Computed values

Pb4Sn2TaAsO13 (space group Pc, monoclinic) by r2SCAN → κL along a at 300 K (BTE, r2SCAN) 1.23 W/(m·K), lattice contribution to the thermal conductivity along b at 300 K (Boltzmann transport, r2SCAN meta-GGA) 1.18 W/(m·K), c-axis lattice thermal conductivity at 300 K from the Boltzmann transport equation with r2SCAN 1.19 W/(m·K), phonon mean free path at 50% cumulative lattice thermal conductivity at 300 K (BTE, r2SCAN) 1.7 nm, lattice contribution to the thermal conductivity at 300 K (directional average, single isotope per element, r2SCAN + BTE) 1.20 W/(m·K), τ_4ph⁻¹/τ_tot⁻¹ for heat-carrying modes (r2SCAN-BTE, T = 300 K) 16.0 %
FeAl3Si2 (space group Pbcn, orthorhombic) by r2SCAN → mass density 3.76 g/cc, energy above the convex hull of competing phases 16 meV atom⁻¹, cohesive energy per atom 4.28 eV/atom, total density of states (TDOS) at EF 0.29 per eV per atom
RuCd2Sb (space group P42/mnm) by HSE06 → calculated energy gap 0.00 eV
AgCu3O2 (space group Ibam, orthorhombic), temperature: 900, bands: hse06, carriers: electrons, doping: 19 by phonons at Γ and the response to a field (r²SCAN+U) → low-frequency dielectric constant used as input to AMSET 7.9, effective polar phonon energy 22 meV
W3Si2O13 (space group P31m, trigonal) by r²SCAN+U → volume 14.3 Å³ per atom
MnGe7O16 (space group Cmmm, orthorhombic), temperature: 300 by Boltzmann equation in r²SCAN → average frequency-normalised phonon linewidth at 300 K (Boltzmann transport, r2SCAN) 0.84 %
YMg4Cu (230) surface (space group Cmmm, orthorhombic) by r2SCAN → γ_surf 1.01 J m-2
Fe2TaW3O12 (space group P-1, triclinic) by r2SCAN → enthalpy of formation -2.13 eV/atom